Calculated properties

Crystal & Symmetry & System & Functional & Remark & Result \\
\hline
Ca2MgWO6 & P21/c & O vacancy, site 4e at 0.26 0.72 0.45 & hybrid DFT (HSE06) & further charges may be stable & charge-state transition level (+/0) under the CBM 0.68 eV \\
In$_3$FeLa$_3$Ge$_2$ & P$\bar{6}$2m, no. 189 & - & DFT (r2SCAN) & - & Ge 4p partial density of states at the Fermi level per eV per Ge atom 0.13 \\
BeO(11$\bar{2}$0) [P6$_3$mc]/Ga$_3$PO$_7$(11$\bar{2}$0) [R3m] interface & - & - & r2SCAN+rVV10 & - & separation work 1.45 J/m^2; interfacial dipole 0.15 eV \\
barium hydride nitride & R$\bar{3}$m, no. 166 & S$_{N}$ center, Δμ at the growth limit of lowest defect ΔH$_f$ & r2SCAN with HSE06 band edges & further charges may be stable & E$_{form}$ at the VBM (q = +1) -1.04 eV; E$_{form}$ at the VBM (q = 0) 0.94 eV \\
AuPtSr$_3$ & P2$_1$/c, no. 14 & - & DFT (r2SCAN) & - & EFG tensor eigenvalue V$_{zz}$ for Pt -16.4 ×10²¹ V/m²; EFG asymmetry parameter η at the Pt site 0.49; EFG tensor eigenvalue V$_{zz}$ for Au -11.5 ×10²¹ V/m²; EFG asymmetry parameter η at the Au site 0.45; absolute value of the nuclear quadrupole coupling constant of gold 153 MHz; max. NQR freq. (Au) 78.8 MHz \\
U$_3$Rb$_4$S$_{10}$ & Cmmm, no. 65 & - & r2SCAN+rVV10 & - & saturation magnetization 0.023 T \\
Rb$_{5}$LiO$_{2}$Te & P4/mmm & Ba-on-Rb substitution, Wyckoff 4i, x = 0, y = 0.5, z = 0.26, growth conditions giving the defect its lowest formation energy & r2SCAN+rVV10 with HSE06 band edges & further charges may be stable & formation energy (E$_F$ = E$_g$/2) 0.15 eV \\
NiSrN & P4/mmm, no. 123 & - & DFT (r2SCAN) & - & rigidity modulus 49.6 GPa; Young's modulus E 126 GPa; transverse contraction ratio 0.28; volumetric mass density 5.19 g/cc; bulk modulus under hydrostatic loading 86.0 GPa; elastic anisotropy (universal index) 3.5 \\
amorphous Ta$_2$O$_5$ & - & Co$_{i}$ center, mean value for the sites sampled & hybrid DFT (HSE06) & this method missed its lab check; a learned potential made the glass & vertical charge transition level above the VBM, charge +3 to +2 2.51 eV; vertical (Franck–Condon) +3 → +2 transition level below the CBM 2.37 eV; vertical charge transition level above the VBM, charge +1 to +2 2.61 eV; vertical (Franck–Condon) +1 → +2 transition level below the CBM 2.27 eV \\
amorphous SbTeS (atomic ratio Sb:Te:S = 5:22:73) & - & - & r2SCAN with HSE06's shift & - & theoretical optical band gap (Tauc) 1.562 eV; refractive index at 1550 nm 2.526 \\
dimanganese nitride & Cmcm, no. 63 & - & DFT (r2SCAN) & - & bare plasma frequency ω$_{pl}$ 0.80 eV; rms band velocity at the Fermi level 1.58 ×10⁵ m/s; electrical resistivity times electron MFP 143 ×10⁻¹⁶ Ω m²; smallest principal plasma frequency 0.76 eV; maximum plasma energy ħω_p 0.82 eV; resistivity–mean free path product along the best axis 137 ×10⁻¹⁶ Ω m² \\
potassium biselenite & P$\bar{1}$, no. 2 & calculated at 300 K & DFT (r2SCAN) & - & intragranular κ$_{lat}$ along the c axis (grain size 100 nm) 0.98 W/mK \\
α-copper divanadate & - & calculated at 300 K & DFT (r2SCAN) & - & κ$_L$ 1.7 W/mK; lattice thermal conductivity without isotope scattering 1.7 W/mK; lattice thermal conductivity including grain-boundary scattering (100 nm grains) 1.5 W/mK; thermal diffusivity due to phonons 0.70 mm²/s; heat-capacity-weighted phonon–phonon linewidth in per cent of frequency 3.8 \\
Co$_3$Lu & R$\bar{3}$m, no. 166 & - & DFT (r2SCAN) & - & bare plasma frequency ω$_{pl}$ 3.19 eV; rms band velocity at the Fermi level 2.94 ×10⁵ m/s; electrical resistivity times electron MFP 17.3 ×10⁻¹⁶ Ω m²; smallest principal plasma frequency 3.10 eV; maximum plasma energy ħω_p 3.36 eV; resistivity–mean free path product along the best axis 17.2 ×10⁻¹⁶ Ω m² \\
Tl(0001) on SnO(001) (litharge structure) & - & - & r2SCAN+rVV10 & - & metal–substrate distance 3.10 Å \\
Pt$_3$Ni$_3$Fe$_2$ & Pmmm, no. 47 & - & r2SCAN+SOC & - & magnetic anisotropy energy density 1.63 MJ/m³; magnetic anisotropy energy (MAE) 0.21 meV per magnetic atom; μ₀H_K 3.5 T; dimensionless magnetic hardness (κ) 1.22; theoretical maximum energy product 276 kJ/m³ \\
thallium dodecahydro-closo-dodecaborate & Fm$\bar{3}$, no. 202 & calculated at 300 K & DFT (r2SCAN) & - & percentage contribution of four-phonon processes to the scattering of heat-carrying phonons 17; 100 × κ$_C$/(κ$_P$ + κ$_C$) 24 \\
HfMnNa$_2$Te$_4$ & P2/m, no. 10 & - & r2SCAN+SOC & - & Mn orbital magnetic moment (spin quantization axis along [304]) 0.025 Bohr magnetons; Mn orbital moment for magnetization along the b axis 0.022 Bohr magnetons \\
BiOF(001) [P4/nmm] on top of TiCoSb(100) [F$\bar{4}$3m] & - & - & r2SCAN+rVV10 with HSE06 band edges & this method missed its lab check & barrier height for electrons going from the substrate to the film -0.28 eV \\
bilayer with BiBrTe on top of BiOBr & - & - & HSE06 with a spin-orbit shift & - & theoretical band gap of the bottom layer 3.008 eV; theoretical band gap of the top layer 1.226 eV \\
Ag2BeSnSe4 & I-4 & F on Se's site & hybrid DFT (HSE06) & - & charge-state transition level (+/0) referenced to the VBM 0.60 eV; charge-state transition level (+/0) under the CBM 0.83 eV; charge-state transition level (0/-) referenced to the VBM 0.70 eV; charge-state transition level (0/-) under the CBM 0.73 eV \\
Ba3Sb2O & Pbam & electrons & r2SCAN+SOC & The undoped crystal's own electrons and holes change the coefficient by 10 μV/K or more up to 10¹⁸ per cm³ at 600 K and up to 10¹⁹ at 900 K, and the second set's often at heavier doping and lower temperature too. Those values hang on the gap, and on giving electrons and holes the same relaxation time. r2SCAN usually makes a gap too narrow. HSE06 gives these bands a gap of 0.90 eV & absolute Seebeck coefficient S(T = 900 K) at doping level N = 1e+18 cm⁻³ -120 μV K⁻¹ \\
AgRbF$_3$ & I4/mcm, no. 140 & - & DFT (r2SCAN) & - & T$_{lum}$ (film thickness 10 nm) 94 %; spectral width of the hyperbolic regime 0.00 eV \\
GaCoLa$_2$ & P2$_1$/m, no. 11 & - & DFT (r2SCAN) & - & mean spins by Hirshfeld partitioning (Co) 1.25 μB \\
PtNi$_3$Sr$_2$Ge$_4$ & P$\bar{4}$m2, no. 115 & - & DFT (r2SCAN) & - & EFG tensor eigenvalue V$_{zz}$ for Pt 5.29 ×10²¹ V/m²; EFG asymmetry parameter η at the Pt site 0.00 \\
InCo$_2$Sm$_6$ & Immm, no. 71 & - & DFT (r2SCAN) & - & energy above the ground-state hull 23 meV per atom \\
Pt$_2$CoLa$_8$ & C2/m, no. 12 & - & DFT (r2SCAN) & - & EFG tensor eigenvalue V$_{zz}$ for Pt 23.8 ×10²¹ V/m²; EFG asymmetry parameter η at the Pt site 0.45 \\
CuNi & Pmmn, no. 59 & - & DFT (r2SCAN) & - & spectral width of the hyperbolic regime 0.00 eV \\
Sc2ZrCo2 & C2/c & - & r2SCAN+SOC & - & magnetic anisotropy energy density 0.080 MJ/m³; magnetic anisotropy energy (MAE) 0.022 meV per magnetic atom \\
Au$_2$CuMg & P4/mmm, no. 123 & - & DFT (r2SCAN) & - & EFG tensor eigenvalue V$_{zz}$ for Au -5.68 ×10²¹ V/m² \\
Pt$_5$IrHf$_2$ & Pbam, no. 55 & 193Ir nuclear gamma resonance (NGR) spectrum & DFT (r2SCAN) & - & quadrupole splitting ΔE$_Q$ of Ir -0.81 mm/s; EFG tensor eigenvalue V$_{zz}$ for Ir -5.12 ×10²¹ V/m²; EFG asymmetry parameter η at the Ir site 0.44 \\
IrCo$_3$Sc$_4$ & Pmmm, no. 47 & - & DFT (r2SCAN) & - & EFG tensor eigenvalue V$_{zz}$ for Ir -7.19 ×10²¹ V/m²; EFG asymmetry parameter η at the Ir site 0.20; absolute value of the nuclear quadrupole coupling constant of iridium 142 MHz; max. NQR freq. (Ir) 71.4 MHz \\